Computed values

At the r²SCAN+rVV10 level, HfP2S8 in P-4n2 shows an electrons per atom (filled shells, Hf 5d) of 2.7, an electrons per atom (filled shells, P 3p) of 2.8, an electrons per atom (filled shells, S 3p) of 4.4 and a band centre from the valence band top (filled shells, S 3p) of -3.02 eV.

According to DFT-r2SCAN, La2YSi2 in P4/mbm has an electrons per atom (filled shells, La 5d) of 2.2, a band centre from the Fermi level (filled shells, La 5d) of -1.77 eV, an electrons per atom (filled shells, La 4f) of 0.1, a band centre from the Fermi level (filled shells, La 4f) of -1.38 eV, an electrons per atom (filled shells, Y 4d) of 1.8 and a band centre from the Fermi level (filled shells, Y 4d) of -1.58 eV.

According to r²SCAN+U, ludwigite-type MgFe2O2(BO3) has an electrons per atom (filled shells, Fe 3d) of 5.9, a band centre from the valence band top (filled shells, Fe 3d) of -5.12 eV, an electrons per atom (filled shells, B 2p) of 1.0, a band centre from the valence band top (filled shells, B 2p) of -6.40 eV, an electrons per atom (filled shells, O 2p) of 5.2 and a band centre from the valence band top (filled shells, O 2p) of -4.48 eV.

At the DFT-r2SCAN level, SrRu2Sn3 in Cmcm shows an electrons per atom (filled shells, Ru 4d) of 7.7, a band centre from the Fermi level (filled shells, Ru 4d) of -2.12 eV, an electrons per atom (filled shells, Sn 5s) of 1.4, a band centre from the Fermi level (filled shells, Sn 5s) of -8.03 eV, an electrons per atom (filled shells, Sn 5p) of 2.7 and a band centre from the Fermi level (filled shells, Sn 5p) of -3.34 eV.

At the DFT-r2SCAN level, Nb2WMo8 in C2/m shows an electrons per atom (filled shells, Nb 4d) of 4.2, a band centre from the Fermi level (filled shells, Nb 4d) of -2.38 eV, an electrons per atom (filled shells, W 5d) of 4.8, a band centre from the Fermi level (filled shells, W 5d) of -2.97 eV, an electrons per atom (filled shells, Mo 4d) of 5.2 and a band centre from the Fermi level (filled shells, Mo 4d) of -2.73 eV.

According to r²SCAN+U, ZnFeF5 in P21/c has an electrons per atom (filled shells, Zn 3d) of 9.9, a band centre from the valence band top (filled shells, Zn 3d) of -3.15 eV, an electrons per atom (filled shells, Fe 3d) of 5.5, a band centre from the valence band top (filled shells, Fe 3d) of -5.48 eV, an electrons per atom (filled shells, F 2p) of 5.7 and a band centre from the valence band top (filled shells, F 2p) of -2.71 eV.

According to DFT-r2SCAN, Tl3Zn2F7 in I4/mmm has an electrons per atom (filled shells, F 2p) of 5.7 and a band centre from the valence band top (filled shells, F 2p) of -2.96 eV.

According to DFT-r2SCAN, Na2MgRh2O6 in C2/m has an electrons per atom (filled shells, Rh 4d) of 7.0, a band centre from the Fermi level (filled shells, Rh 4d) of -3.30 eV, an electrons per atom (filled shells, O 2p) of 5.0 and a band centre from the Fermi level (filled shells, O 2p) of -3.51 eV.

At the DFT-r2SCAN level, ZrTiCuZn in Pma2 shows an electrons per atom (filled shells, Zn 3d) of 9.9 and a band centre from the Fermi level (filled shells, Zn 3d) of -7.32 eV.

At the DFT-r2SCAN level, Sc5Mo in Cm shows an electrons per atom (filled shells, Sc 3d) of 1.8, a band centre from the Fermi level (filled shells, Sc 3d) of -1.01 eV, an electrons per atom (filled shells, Mo 4d) of 5.7 and a band centre from the Fermi level (filled shells, Mo 4d) of -1.22 eV.

According to r²SCAN+rVV10, K3TlPa2Te6 in C2/m has an electrons per atom (filled shells, K 3p) of 6.0, a band centre from the valence band top (filled shells, K 3p) of -14.41 eV, an electrons per atom (filled shells, Tl 6s) of 1.9, a band centre from the valence band top (filled shells, Tl 6s) of -4.56 eV, an electrons per atom (filled shells, Tl 6p) of 1.2 and an electrons per atom (filled shells, Pa 6d) of 2.5.

According to DFT-r2SCAN, ordered Ti2Ga0.5Al0.5 in C2/m has an electrons per atom (filled shells, Ti 3d) of 2.9, a band centre from the Fermi level (filled shells, Ti 3d) of -1.11 eV, an electrons per atom (filled shells, Ga 4s) of 1.2, a band centre from the Fermi level (filled shells, Ga 4s) of -6.78 eV, an electrons per atom (filled shells, Ga 4p) of 2.6 and a band centre from the Fermi level (filled shells, Ga 4p) of -2.60 eV.

At the DFT-r2SCAN level, Gd2Ni2Cu in Immm shows an electrons per atom (filled shells, Gd 5d) of 2.3, a band centre from the Fermi level (filled shells, Gd 5d) of -2.32 eV, an electrons per atom (filled shells, Gd 4f) of 7.0, a band centre from the Fermi level (filled shells, Gd 4f) of -5.20 eV, an electrons per atom (filled shells, Ni 3d) of 8.9 and a band centre from the Fermi level (filled shells, Ni 3d) of -1.91 eV.

At the r²SCAN+rVV10 level, C18H26MgN8O10S2 in P-1 shows an electrons per atom (filled shells, H 1s) of 0.5, a band centre from the valence band top (filled shells, H 1s) of -5.92 eV, an electrons per atom (filled shells, S 3p) of 3.8 and a band centre from the valence band top (filled shells, S 3p) of -2.66 eV.

At the DFT-r2SCAN level, Sr2InZrO6 in P21/c shows an electrons per atom (filled shells, O 2p) of 5.0 and a band centre from the Fermi level (filled shells, O 2p) of -1.47 eV.

According to r²SCAN+rVV10, La5NiTe2 in Pbam has an electrons per atom (filled shells, Te 5s) of 1.6, a band centre from the Fermi level (filled shells, Te 5s) of -12.24 eV, an electrons per atom (filled shells, Te 5p) of 4.3 and a band centre from the Fermi level (filled shells, Te 5p) of -4.08 eV.

According to DFT-r2SCAN, CsTlBeF4 in P21/m has an electrons per atom (filled shells, F 2p) of 5.7 and a band centre from the valence band top (filled shells, F 2p) of -2.67 eV.

At the DFT-r2SCAN level, Sr2HfZrO6 in Fm-3m shows an electrons per atom (filled shells, Hf 5d) of 1.8, a band centre from the valence band top (filled shells, Hf 5d) of -2.99 eV, an electrons per atom (filled shells, Zr 4d) of 1.8, a band centre from the valence band top (filled shells, Zr 4d) of -3.00 eV, an electrons per atom (filled shells, O 2p) of 5.1 and a band centre from the valence band top (filled shells, O 2p) of -1.87 eV.

At the DFT-r2SCAN level, Li3CeBi2Se6 in C2/m shows an electrons per atom (filled shells, Se 4p) of 4.8 and a band centre from the valence band top (filled shells, Se 4p) of -2.85 eV.

According to r²SCAN+rVV10, C17H15CuNO4 in P-1 has an electrons per atom (filled shells, N 2p) of 3.6, a band centre from the valence band top (filled shells, N 2p) of -4.40 eV, an electrons per atom (filled shells, H 1s) of 0.7, a band centre from the valence band top (filled shells, H 1s) of -5.89 eV, an electrons per atom (filled shells, Cu 3d) of 9.2 and a band centre from the valence band top (filled shells, Cu 3d) of -2.20 eV.

According to DFT-r2SCAN, In2MoTeO8 in Cmmm has an electrons per atom (filled shells, In 5s) of 0.5, a band centre from the Fermi level (filled shells, In 5s) of -7.37 eV, an electrons per atom (filled shells, In 5p) of 0.7, a band centre from the Fermi level (filled shells, In 5p) of -5.74 eV, an electrons per atom (filled shells, Mo 4d) of 3.6 and a band centre from the Fermi level (filled shells, Mo 4d) of -4.84 eV.

At the DFT-r2SCAN level, NbSb2 (niobium diantimonide) in I4/mcm shows an electrons per atom (filled shells, Nb 4d) of 4.5, a band centre from the Fermi level (filled shells, Nb 4d) of -2.69 eV, an electrons per atom (filled shells, Sb 5s) of 1.6, a band centre from the Fermi level (filled shells, Sb 5s) of -9.93 eV, an electrons per atom (filled shells, Sb 5p) of 3.3 and a band centre from the Fermi level (filled shells, Sb 5p) of -3.66 eV.

At the DFT-r2SCAN level, CrPtGa in Cm shows an electrons per atom (filled shells, Cr 3d) of 5.0, a band centre from the Fermi level (filled shells, Cr 3d) of -2.00 eV, an electrons per atom (filled shells, Pt 5d) of 9.0, a band centre from the Fermi level (filled shells, Pt 5d) of -3.89 eV, an electrons per atom (filled shells, Ga 4s) of 1.2 and a band centre from the Fermi level (filled shells, Ga 4s) of -7.37 eV.

At the DFT-r2SCAN level, Co2NiGa in Cmcm shows an electrons per atom (filled shells, Co 3d) of 7.7, a band centre from the Fermi level (filled shells, Co 3d) of -2.70 eV, an electrons per atom (filled shells, Ni 3d) of 8.9, a band centre from the Fermi level (filled shells, Ni 3d) of -1.95 eV, an electrons per atom (filled shells, Ga 4s) of 1.3 and a band centre from the Fermi level (filled shells, Ga 4s) of -7.67 eV.